Computed values

Compound & Case & Theory & Remark & Passivation reaction energy (negative if exothermic) exchanging atoms with F2 molecules (Fermi level at mid-gap of monoclinic HfO2) [eV] & Passivation reaction energy (negative if exothermic) from HF, releasing 1/2 H2 (Fermi level at mid-gap of monoclinic HfO2) [eV] \\
\hline
V_O + F near the interface of m-HfO2(001) on amorphous SiO2 & z = 6.2 Å into amorphous SiO2, with z = 0 at interface 1 & r²SCAN & one site in one model; not checked against measurements & -4.37 & -1.55 \\